We ran r2SCAN meta-GGA on Ni5PtN2 (Cmmm, no. 65) and found that its crystallographic density Dx is 10.53 g/cc, its energy above the convex hull of competing phases is 75 meV per atom, its cohesive energy is 4.79 eV/atom and its total DOS at the Fermi energy is 0.92 per eV per atom.

When Cr22ReO68(PO4) (Pm) is calculated with r2SCAN+rVV10, the net magnetization is 0.00 μ_B/atom.

When La2NdO4 (P3m1) is calculated with r2SCAN meta-GGA (remark: 4f moments left out; the magnetic order is undecided), the net magnetization is 0.14 μ_B/atom.

We ran r2SCAN+rVV10 on NaCaSb(110) surface (F-43m, no. 216) and found that its ionization potential (semilocal DFT) is 4.32 eV and its semilocal EA is 2.44 eV.